{"compound": "Mg-Ga-Bi compound Mg10GaBi", "space_group": "C2", "method": "PBE+D3(BJ)", "cell volume per atom [Å³/atom]": 21.7}
{"compound": "titanium orthosilicate", "space_group": "F-43m", "method": "r2SCAN+D3(BJ)-ATM", "cell volume per atom [Å³/atom]": 20.4}